According to detailed balance with unit sticking on r2SCAN+rVV10//rev-vdW-DF2, adsorbed CH3 on the Al/Cu-terminated (001) facet of the η2 phase of CuAl (lattice parameters a > c > b) (remark: the same calculation in rev-vdW-DF2 missed its lab check on binding energies) has a log10(k_des/s⁻¹) at 200 °C of -7.8, a log10(k_des/s⁻¹) at 300 °C of -3.7 and a log10(k_des/s⁻¹) at 400 °C of -0.9.
At the detailed balance with unit sticking on rev-vdW-DF2 level, CH3I at Al-terminated ZrAl3(110) (D0₂₃ phase) (remark: this method missed its lab check on binding energies) shows a log10(k_des/s⁻¹) at 200 °C of 10.0, a log10(k_des/s⁻¹) at 300 °C of 10.8 and a log10(k_des/s⁻¹) at 400 °C of 11.3.
According to detailed balance with unit sticking on rev-vdW-DF2, Al/Ru-terminated RuAl(110) with adsorbed Al(CH3)2Cl (remark: this method missed its lab check on binding energies; some starts fell apart, so it may be short-lived) has a log10(k_des/s⁻¹) at 200 °C of -2.1, a log10(k_des/s⁻¹) at 300 °C of 1.4 and a log10(k_des/s⁻¹) at 400 °C of 3.7.
At the detailed balance with unit sticking on r2SCAN+rVV10//rev-vdW-DF2 level, cyclo[CH2CH2CH2CH2CH2] adsorbed on Al-terminated Ni2Al3(10-11) (remark: the same calculation in rev-vdW-DF2 missed its lab check on binding energies) shows a log10(k_des/s⁻¹) at 200 °C of 11.5, a log10(k_des/s⁻¹) at 300 °C of 12.1 and a log10(k_des/s⁻¹) at 400 °C of 12.5.